Computed values

Within HSE06, an O atom (bonded to 2 Si at 1.61 to 1.62 Å with an angle of 124°; 5.2 Å from the defect's centre; 2.7 Å into the amorphous SiO2 from the interface) at an O vacancy (charge 0; 0.5 Å into the amorphous Al2O3 from the interface) in a stack of amorphous Al2O3 on amorphous SiO2 (remark: one small model of the interface) is found to have an O IAO charge (ground state) of -0.92 e.